r²SCAN+D4 predicts that IrI3 [C2/m, monoclinic] has a net magnetic moment of 0.00 μB per atom.

r2SCAN meta-GGA gives Li3Mn4O7 [R3, rhombohedral] a net magnetic moment of 0.50 μB per atom.